cesium monosilicide (CsSi) (space group C2/c) by HSE06 -> calculated energy gap 2.12 eV
Zn2GeTe4 (space group I-4) by HSE06 -> calculated energy gap 0.96 eV
Cs2LiAlAs2 (space group P-4m2) by r2SCAN+rVV10 -> calculated energy gap 0.86 eV
CuAl2SiO6 (space group P1) by r2SCAN+U -> calculated energy gap 1.77 eV